crystal, symmetry, system, functional, result
In2NAs(100) surface, "Pmn21, #31", film 7.8 angstroms in thickness, r2SCAN, calculated band gap 1.02 eV
Si7C3Ge4, "R3m, #160", "point defect P_Ge (next to 4 Si), doped with 25% phosphorus", r2SCAN, density of states within about 0.4 eV of the Fermi level 0.170 states/eV per atom